Calculated properties

* near-interfacial V_O defect with one F atom added, a-Hf0.5Zr0.5O2 on a-SiO2, a-Hf0.5Zr0.5O2 side of interface 1, d = 0.3 Å: r²SCAN (remark: one site in one model; shallow levels aren't counted; includes a wider rearrangement of the stack; its depth differs with its charge) most stable defect charge state with the Fermi energy at the amorphous Hf0.5Zr0.5O2 valence-band edge 1 e, charge state of lowest formation energy at the conduction band minimum of amorphous Hf0.5Zr0.5O2 -1 e